1. TaWC2 (P-3m1): r2SCAN meta-GGA lowest optical phonon frequency at Γ (imaginary shown as negative) 129.8 1/cm
2. sederholmite (NiSe), at 3 GPa: WC lowest optical phonon frequency at Γ (imaginary shown as negative) 129.3 1/cm
3. Cu3Au-type NbIr3: PET-OMat-S (machine-learned potential) lowest optical phonon frequency at Γ (imaginary shown as negative) 128.5 1/cm
4. β-tin Si: DFT (PBE) lowest optical phonon frequency at Γ (imaginary shown as negative) 133.5 1/cm
5. ZrN (P63/mmc), -1% uniaxial strain along [1-100]: DFT (PBE) lowest optical phonon frequency at Γ (imaginary shown as negative) 169.5 1/cm
6. cubic perovskite BaZrO3, +1.6% strain along [111], no Poisson relaxation: DFT-LDA lowest optical phonon frequency at Γ (imaginary shown as negative) 88.77 1/cm, one-third of the trace of the high-frequency dielectric tensor 4.932; vs measured: unstrained BaZrO3 (Pm-3m): electronic permittivity 4
7. GaTe, 2D sheet, biaxial strain ε∥ = +2.4%: DFT-LDA lowest optical phonon frequency at Γ (imaginary shown as negative) 42.65 1/cm
8. CoNiCu (I4mm): EAM (force field) lowest optical phonon frequency at Γ (imaginary shown as negative) 165.8 1/cm